Calculated properties

Q: What does r2SCAN ΔSCF on r2SCAN+rVV10 geometries give for a C atom (in C4H12NSi; bonded to N and 3 C) of the adsorbed product of the step O-H* + SiH2(NHtBu)2 → O-SiH2(NHtBu)* + tBuNH2 on am-SiO2 with a surface OH concentration of 4.1 per nm² (adsorbed at an areal density of 0.69/nm²) (remark: its lab check passed, but had no case like this; one small patch, and a learned potential made the glass; the surface is metastable, as it has a lower form; the product may have lower forms)?
A: The core-level C 1s binding energy (from the vacuum level of the adsorbate-free surface, calibrated to one measured line) is 291.58 eV.

Q: What does r2SCAN ΔSCF on r2SCAN+rVV10 geometries give for a C atom (in C8H10O2Ru; bonded to O and Ru, and to 3 Mo of the surface; one of 2 alike) of the adsorbed product of the step Ru(dmbd)(CO)3 → Ru(dmbd)(CO)2* + CO* (dmbd = 2,3-dimethylbutadiene) on bare Mo(110) (coverage 0.89 per nm²) (remark: its lab check passed, but had no case like this; the product may have lower forms)?
A: The core-level C 1s binding energy (from the Fermi level, calibrated to one measured line) is 284.53 eV.

Task: estimate the PBEsol ΔSCF on r2SCAN+rVV10 geometries result for a C atom (in C3H7Cl2Si; bonded to 2 H, C and Si) of reacted Si(nPr)Cl3 (split into C3H7Cl2Si (on O) and Cl (on Hf)) on am-HfO2 with a surface OH concentration of 6.7 per nm² (adsorbed at an areal density of 0.84/nm²) (remark: its lab check passed, but had no case like this; one small patch, and a learned potential made the glass; other products may be lower).
Answer: core-level C 1s binding energy (from the vacuum level of the adsorbate-free surface, calibrated to one measured line) 288.95 eV

Q: What does RPBE ΔSCF on r2SCAN+rVV10 geometries give for a C atom (in C9H9O3Ru; bonded to 3 C and Ru) of the adsorbed product of the step Ru(dmbd)(CO)3 → C9H9O3Ru* + H* (Ru(dmbd)(CO)3 dissociates at a C-H bond of one of the diene's methyls; dmbd = 2,3-dimethylbutadiene) on clean Ru(0001) (adsorbed at an areal density of 0.99/nm²) (remark: its lab check passed, but had no case like this; the product may have lower forms)?
A: The core-level C 1s binding energy (from the Fermi level, calibrated to one measured line) is 285.33 eV.

Q: What does r2SCAN ΔSCF on r2SCAN+rVV10 geometries give for a C atom (bonded to O and Co, and to 3 Ir of the surface) of intact adsorbed CoCp(CO)2 on bare Ir(111) (coverage 0.98 per nm²) (remark: its lab check passed, but had no case like this; partly dissociated, with a bond stretched by over 18%; at best metastable, as a reacted form is lower)?
A: The core-level C 1s binding energy (from the Fermi level, calibrated to one measured line) is 285.07 eV.

Q: What does PBEsol ΔSCF on r2SCAN+rVV10 geometries give for a C atom (in C3H6O2; bonded to 2 O and C, and to Si of the surface) of reacted EtCOOH (inserted into a surface Si-Si bond) on H-covered Si(100)-p(2×1) with all dimers doubly occupied (one H per dimer Si) (adsorbed at an areal density of 0.85/nm²) (remark: other products may be lower)?
A: The core-level C 1s binding energy (from the vacuum level of the adsorbate-free surface, calibrated to one measured line) is 291.86 eV.

Q: What does r2SCAN ΔSCF on r2SCAN+rVV10 geometries give for a C atom (bonded to 2 H, N and C) of intact adsorbed BuNH2 on clean Cu(111) (adsorbed at an areal density of 1.14/nm²) (remark: its lab check passed, but had no case like this; the hole is probably overscreened in this small cell)?
A: The core-level C 1s binding energy (from the Fermi level, calibrated to one measured line) is 285.98 eV.

Task: estimate the PBEsol ΔSCF on r2SCAN+rVV10 geometries result for a C atom (in C4H10Al; bonded to 3 H and C; one of 2 alike) of the adsorbed product of the step O-H* + AlEt3 → O-AlEt2* + C2H6 on hydroxylated α-Al2O3(0001), with 15.3 bridging OH per nm² (coverage 0.73 per nm²) (remark: its lab check passed, but had no case like this; the product may have lower forms).
Answer: core-level C 1s binding energy (from the vacuum level of the adsorbate-free surface, calibrated to one measured line) 288.79 eV

Task: estimate the PBEsol ΔSCF on r2SCAN+rVV10 geometries result for a C atom (bonded to 3 H and Ga; C-Ga 2.01 Å) of intact adsorbed GaMe3 on bare, unpassivated amorphous InGaZnO4 (adsorbed at an areal density of 0.86/nm²) (remark: its lab check passed, but had no case like this; one small patch, and a learned potential made the glass; at best metastable, as a reacted form is lower).
Answer: core-level C 1s binding energy (from the vacuum level of the adsorbate-free surface, calibrated to one measured line) 289.32 eV

Q: What does PBEsol ΔSCF on r2SCAN+rVV10 geometries give for a C atom (bonded to H and 2 C; one of 2 alike) of intact adsorbed CoCp(CO)2 on clean (100)-oriented TiN surface (adsorbed at an areal density of 0.86/nm²) (remark: its lab check passed, but had no case like this; partly dissociated, with a bond stretched by over 18%)?
A: The core-level C 1s binding energy (from the Fermi level, calibrated to one measured line) is 283.94 eV.

Q: What does PBEsol ΔSCF on r2SCAN+rVV10 geometries give for a C atom (bonded to O and 2 C, and to 2 W of the surface) of intact adsorbed acetylacetone (enol) on bare W(110) (coverage 0.88 per nm²) (remark: its lab check passed, but had no case like this)?
A: The core-level C 1s binding energy (from the Fermi level, calibrated to one measured line) is 286.41 eV.

Task: estimate the PBEsol ΔSCF on r2SCAN+rVV10 geometries result for a C atom (in C4H10AlO; bonded to 3 H and C; one of 2 alike) of reacted AlMe2(OiPr) (split into C4H10AlO (on Al and Ru) and CH3 (on Ru)) on clean (110)-oriented RuAl surface (adsorbed at an areal density of 1.00/nm²) (remark: its lab check passed, but had no case like this; other products may be lower).
Answer: core-level C 1s binding energy (from the Fermi level, calibrated to one measured line) 284.65 eV